the gas-phase reaction V(tBu)4 → V(tBu)3 + tBu was studied in PBE0-D3(BJ), where its V-C bond length to the leaving ligand in the reactant equals 2.085 Å, its Wiberg-Mayer bond order to the leaving group (total) equals 0.78, its relaxed force constant of the breaking bond equals 153 N/m, its QTAIM charge of the leaving ligand in the reactant equals -0.41 e and its electronic bond dissociation energy without fragment relaxation equals 233 kJ/mol.